Calculated properties

Crystal & Symmetry & Method & Shear modulus μ [GPa] & Young's modulus [GPa] & Poisson's coefficient ν & ρ [g cm⁻³] & Bulk modulus [GPa] & Universal anisotropy index A^U \\
\hline
Ca5YAu6 & #71 & r2SCAN & 24.6 & 65.1 & 0.32 & 8.71 & 60.3 & 0.01 \\